We ran r2SCAN on O6 Po1 Tl6 [R$\bar{3}$] and found that its valence-band hole effective mass within the ab plane is 2.9 m_e and its hole effective mass along the c axis is 1.3 m_e.

When At1 Br3 Fr4 [Cmmm] is calculated with r²SCAN+rVV10, the hole effective mass along the c axis is 1.4 m_e and the hole mass along the a-axis is 10 m_e.

We ran r²SCAN+U on Fe4 Mg1 Ni1 O8 [C2/m] and found that its valence-band hole effective mass at an angle of 7° to a is 1.1 m_e, its hole effective mass along b is 1.3 m_e and its hole effective mass at 7° from the c* axis is 3.0 m_e.

When P10 Zn7 [Fdd2] is calculated with r2SCAN, the hole mass along the a-axis is 0.69 m_e, the hole effective mass along b is 1.5 m_e and the hole effective mass along the c axis is 1.6 m_e.

When Cu1 F4 Zn1 [I$\bar{4}$] is calculated with r2SCAN, the valence-band hole effective mass within the ab plane is 20 m_e and the hole effective mass along the c axis is 32 m_e.

When CeP2O6F2 [P-3m1] is calculated with r²SCAN+rVV10, the valence-band hole effective mass within the ab plane is 1.9 m_e and the hole effective mass along the c axis is 6.9 m_e.

We ran r²SCAN+rVV10 on Ba4RhNBr2 [P2/m] and found that its hole effective mass along b is 0.67 m_e, its valence-band hole effective mass at an angle of 2° to a is 1.7 m_e and its hole effective mass at 2° from the c* axis is 2.1 m_e.

When Ga1 Rb1 Te2 [I4/mcm] is calculated with r²SCAN+rVV10, the valence-band hole effective mass within the ab plane is 0.69 m_e and the hole effective mass along the c axis is 0.87 m_e.

When Mo1 Se3 Te1 W1 [P3m1] is calculated with r²SCAN+rVV10, the valence-band hole effective mass within the ab plane is 0.63 m_e.

We ran r²SCAN+rVV10 on PaF5 [I4/m] and found that its valence-band hole effective mass within the ab plane is 5.4 m_e and its hole effective mass along the c axis is 5.0 m_e.

When Co1 Ir1 O6 Sr2 [P$\bar{1}$] is calculated with r²SCAN+U, the hole effective mass along a direction 14° from [1$\bar{1}$$\bar{1}$] is 2.6 m_e, the hole effective mass along a direction 16° from [11$\bar{1}$] is 3.4 m_e and the hole effective mass along a direction 5° from [1$\bar{1}$1] is 6.2 m_e.

We ran r²SCAN+rVV10 on Br4 Cd1 Mg1 [C2/m] and found that its hole effective mass along b is 0.86 m_e, its m$_{h}$* (15° from c) is 2.1 m_e and its hole effective mass at 15° from the a* axis is 4.1 m_e.

We ran r2SCAN on La2 Mn1 N3 [Immm] and found that its hole effective mass along the c axis is 1.0 m_e, its hole mass along the a-axis is 1.5 m_e and its hole effective mass along b is 1.8 m_e.

When Cl4 Co1 K1 Na1 [P2$_{1}$/m] is calculated with r²SCAN+U+rVV10, the hole effective mass along b is 10 m_e, the valence-band hole effective mass at an angle of 2° to a is 24 m_e and the hole effective mass at 2° from the c* axis is 34 m_e.

We ran r2SCAN on Ag1 I1 O6 Pd1 [P$\bar{3}$1c] and found that its valence-band hole effective mass within the ab plane is 2.1 m_e and its hole effective mass along the c axis is 1.2 m_e.

When Ca1 Ge1 Ra1 [P4/nmm] is calculated with r2SCAN, the valence-band hole effective mass within the ab plane is 0.80 m_e and the hole effective mass along the c axis is 2.6 m_e.